[DFT-HSE06] BaMgF4 (Cmc2_1), point defect V(F), at (0, 0.48, 0.35), Wyckoff 4a: (+1/0) thermodynamic transition level above the valence band edge = 7.72 eV, (+1/0) thermodynamic transition level below the conduction band edge = 1.60 eV, (0/-1) thermodynamic transition level above the valence band edge = 7.84 eV, (0/-1) thermodynamic transition level below the conduction band edge = 1.48 eV